According to HSE, ZnAs2 [No. 33] has a minimum optical phonon frequency ω_min at the Γ point (imaginary modes negative) of 57.46 1/cm.
At the GGA-PBEsol level, GaAl3As3Sb [P3m1] (+2.4% biaxial strain in the (0001) plane) shows a minimum optical phonon frequency ω_min at the Γ point (imaginary modes negative) of 43.27 1/cm.
At the PET-MAD-S 1.6+D3(BJ) (machine-learned potential) level, SbS2 [No. 12] ((001)-plane biaxial strain: +1%) shows a minimum optical phonon frequency ω_min at the Γ point (imaginary modes negative) of 48.59 1/cm.
At the DFT-LDA level, SrRu2O6 [No. 162] shows a minimum optical phonon frequency ω_min at the Γ point (imaginary modes negative) of 103.8 1/cm.
According to PET-MAD-S 1.6 (machine-learned potential), WZrTa2Ge2 [I4mm] has a minimum optical phonon frequency ω_min at the Γ point (imaginary modes negative) of 75.57 1/cm.
According to GGA-PBEsol, V2ZnCu [P4mm] has a minimum optical phonon frequency ω_min at the Γ point (imaginary modes negative) of 175.0 1/cm.
At the GGA-PBEsol level, CaF2 [Fm-3m] (+1% biaxial strain in the (110) plane) shows a minimum optical phonon frequency ω_min at the Γ point (imaginary modes negative) of 231.8 1/cm, a Tr(κ_L)/3 at 300 K of 7.567 W/(m K) and an orientation-averaged phonon thermal conductivity at 300 K for isotopically pure material of 7.596 W/(m K). Experiment gives unstrained CaF2 (cubic, Fm-3m) a thermal conductivity of 9.71 W/(m K) (single crystal, 309 K).
At the r²SCAN level, NaRhSe2 [No. 166] shows a minimum optical phonon frequency ω_min at the Γ point (imaginary modes negative) of 119.8 1/cm.